In the lab, LaAl2 (cubic, Fd-3m) shows a formation enthalpy of -151 kJ/mol, or -0.5217 eV/atom (298 K). When LaAl2 (space group P6/mmm) is calculated with SCAN (remark: doubtful: it includes the strain energy of another functional's geometry), the formation energy is -0.5 eV per atom.

We ran r²SCAN+D3(BJ) on trigonal ordered GaP0.5As0.5 (space group P3m1) (ordering with P3m1 symmetry, 17% of pairs unlike) and found that its formation energy is -0.5 eV per atom.

When Ge7C5 (space group R3) is calculated with PET-OMat-S (machine-learned potential), the formation energy is 0.5 eV per atom.

When orthorhombic BiSbSeTe2 (space group Imm2) is calculated with PBE+D3(BJ) (remark: doubtful: it includes the strain energy of another functional's geometry), the formation energy is -0.1 eV per atom.

We ran DFT-r2SCAN on orthorhombic Mn-Fe-Pt-Ni compound MnFePtNi (space group Cmmm) (remark: doubtful: it includes the strain energy of another functional's geometry) and found that its formation energy is -0.1 eV per atom.

We ran PBE+U on Co4InAlO7 (space group P63/mmc) and found that its formation energy is -1.8 eV per atom.

We ran DFT-PBEsol on rhombohedral Al2NP (space group R3m) and found that its formation energy is -0.7 eV per atom.

When cubic Au-Cd compound Au3Cd (space group Fm-3m) is calculated with PET-OMat-S (machine-learned potential), the formation energy is -0.1 eV per atom.